Simulation summary

With DFT-r2SCAN, we obtain for a Zn atom (bonded to 5 O; 3.30 Å from the defect) at an O vacancy holding one H (charge -1; as H on metal; the missing O was bonded to 2 Ga and 1 Zn; nearest metals Ga at 1.6 Å, Zn at 1.7 Å, Ga at 1.9 Å, Ga at 2.9 Å and Zn at 3.4 Å) in amorphous In-Ga-Zn oxide (In:Ga:Zn = 1:3:2) (remark: such values missed their lab check; a learned potential made the glass; it may ionize in a larger cell; metals trap two of the electrons, and in HSE06 such forms are almost never as stable as charge +1) a quadrupole coupling C_Q of ⁶⁷Zn of 23.3 MHz and a field-gradient asymmetry η of 0.30.
With r²SCAN with semicore states, we obtain for a Zn atom (bonded to 4 O at 1.96 to 2.12 Å) in a-In–Ga–Zn–O with cation ratio In:Ga:Zn = 1:2:1 (defect-free, melt-quenched sample 8) (remark: such values missed their lab check; a learned potential made the glass) a quadrupole coupling C_Q of ⁶⁷Zn of -22.8 MHz.
Calculations on a Zn atom (bonded to 4 O; 3.87 Å from the defect) at an O vacancy (charge +2; the missing O was bonded to 2 Ga and 2 Zn; nearest metals Ga at 2.2 Å, Zn at 2.4 Å, Zn at 2.5 Å, Ga at 2.6 Å and Ga at 3.2 Å) in amorphous Ga-Zn oxide (Ga:Zn = 1:1) with DFT-r2SCAN (remark: such values missed their lab check; a learned potential made the glass) yield a quadrupole coupling C_Q of ⁶⁷Zn of 17.4 MHz and a field-gradient asymmetry η of 0.46.
Calculations on a Zn atom (bonded to 3 O; to 4 O without the defect; 3.92 Å from the defect) at an O vacancy holding one H (charge -1; as H on metal; the missing O was bonded to 3 Zn; nearest metals Zn at 1.7 Å, Zn at 1.7 Å, Zn at 2.8 Å, Zn at 3.1 Å and In at 3.1 Å) in amorphous In-Zn-O with In:Zn = 1:2 with LAK on r²SCAN geometries (remark: such values missed their lab check; a learned potential made the glass; it may ionize in a larger cell; metals trap two of the electrons, and in HSE06 such forms are almost never as stable as charge +1; includes a lasting rearrangement of the glass) yield a quadrupole coupling C_Q of ⁶⁷Zn of 51.3 MHz.
Calculations on a Zn atom (with a share of the trapped electrons; neighbours O at 1.96, 2.05 and 2.19 Å; nearest metal Zn at 2.64 Å; 1.65 Å from the defect) at an O vacancy (charge 0; the missing O was bonded to 4 Zn; nearest metals Zn at 1.6 Å, Zn at 1.7 Å, Zn at 1.7 Å, Zn at 2.0 Å and Zn at 3.1 Å) in amorphous Ga-Zn-O with Ga:Zn = 1:5 with DFT-r2SCAN (remark: such values missed their lab check; a learned potential made the glass) yield a quadrupole coupling C_Q of ⁶⁷Zn of 18.9 MHz and a field-gradient asymmetry η of 0.67.
With DFT-r2SCAN, we obtain for a Zn atom (neighbours O at 1.94, 1.97, 1.99 and 2.10 Å; nearest metal Zn at 2.93 Å; 3.66 Å from the defect) at interstitial H (charge +1; as a hydroxyl; nearest metals Ga at 2.3 Å, Zn at 2.3 Å, Zn at 2.7 Å, Ga at 2.8 Å and In at 3.0 Å) in amorphous InGaZnO4 with a low mass density of 5.53 g cm⁻³ (remark: such values missed their lab check; a learned potential made the glass; the sign means little, as η is near 1) a quadrupole coupling C_Q of ⁶⁷Zn of 21.1 MHz and a field-gradient asymmetry η of 0.93.
With r²SCAN with semicore states, we obtain for a Zn atom (bonded to 5 O at 1.95 to 2.32 Å) in amorphous In-Zn-O with In:Zn = 2:1 (defect-free, melt-quenched sample 7) (remark: such values missed their lab check; a learned potential made the glass) a quadrupole coupling C_Q of ⁶⁷Zn of -9.6 MHz.
Calculations on a Zn atom (bonded to 4 O at 1.92 to 2.02 Å) in a-In–Ga–Zn–O with cation ratio In:Ga:Zn = 1:3:6 (defect-free, melt-quenched sample 7) with LAK on r²SCAN geometries (remark: such values missed their lab check; a learned potential made the glass) yield a quadrupole coupling C_Q of ⁶⁷Zn of 9.2 MHz.
With LAK on r²SCAN geometries, we obtain for a Zn atom (bonded to 4 O; 3.93 Å from the defect) at two interstitial H from a split H2 (charge 0; as one H on metal and a hydroxyl; the metals nearest to either H are Zn at 1.7 Å, Zn at 1.8 Å, Zn at 2.2 Å, In at 2.6 Å and In at 2.8 Å) in a-In–Ga–Zn–O with cation ratio In:Ga:Zn = 2:1:3 (remark: such values missed their lab check; a learned potential made the glass) a quadrupole coupling C_Q of ⁶⁷Zn of 23.6 MHz.
Calculations on a Zn atom (bonded to 4 O; 3.43 Å from the defect) at interstitial H (charge -1; as a hydroxyl; nearest metals Ga at 2.4 Å, Zn at 2.5 Å, Ga at 2.7 Å, Zn at 2.8 Å and Ga at 2.9 Å) in amorphous Ga-Zn-O with Ga:Zn = 2:1 with HSE06 on r²SCAN geometries (remark: such values missed their lab check; a learned potential made the glass; metals trap two of the electrons; includes a lasting rearrangement of the glass) yield a quadrupole coupling C_Q of ⁶⁷Zn of -19.0 MHz.
Calculations on a Zn atom (bonded to 5 O; 3.29 Å from the defect) at an O vacancy holding one H (charge +1; as H on metal; the missing O was bonded to 2 In and 2 Zn; nearest metals Zn at 1.9 Å, Zn at 2.0 Å, In at 2.2 Å, In at 2.4 Å and Ga at 3.3 Å) in amorphous In-Ga-Zn oxide (In:Ga:Zn = 5:1:3) with LAK on r²SCAN geometries (remark: such values missed their lab check; a learned potential made the glass) yield a quadrupole coupling C_Q of ⁶⁷Zn of -17.6 MHz.
Calculations on a Zn atom (bonded to 5 O; to 4 O without the defect; 2.70 Å from the defect) at interstitial H (charge -1; as a hydroxyl; nearest metals Zn at 2.4 Å, Zn at 2.4 Å, Zn at 2.7 Å, Zn at 2.7 Å and Zn at 3.0 Å) in amorphous In-Zn-O with In:Zn = 1:5 with LAK on r²SCAN geometries (remark: such values missed their lab check; a learned potential made the glass; it may ionize in a larger cell; metals trap two of the electrons, and in HSE06 such forms are almost never as stable as charge +1; includes a lasting rearrangement of the glass; the sign means little, as η is near 1) yield a quadrupole coupling C_Q of ⁶⁷Zn of 21.0 MHz.